We ran PBEsol on HfTa2W3 (space group Amm2) (with the lattice vectors of TiTa2W3) and found that its phonon-limited resistivity at 300 K is 11 μΩ cm.

We ran PBEsol on InGa5NPBi4 (space group Pmm2) and found that its density of states within about 0.4 eV of the Fermi level is 0.153 states/eV per atom, its shear modulus (Hill average) is 24.32 GPa, its Young's modulus (Hill average) is 63.35 GPa, its Poisson's ratio (Hill average) is 0.303, its longitudinal speed of sound in a polycrystal is 3.470 km/s and its transverse speed of sound in a polycrystal is 1.846 km/s.

We ran r2SCAN on Zr2NbCo2 (space group Immm) and found that its volume is 17 Å³/atom.

When Na2TiF6 (space group P-62m) is calculated with r2SCAN, the lowest optical phonon at the zone centre (negative if imaginary) is 79.16 cm⁻¹, the mean electronic relative permittivity is 2.661, the long-wavelength refractive index (mean over directions) is 1.631 and the birefringence (extraordinary less ordinary index) is 0.130. In the lab, Na2TiF6 (P321) shows a refractive index of 1.412 (at 589 nm, least principal value).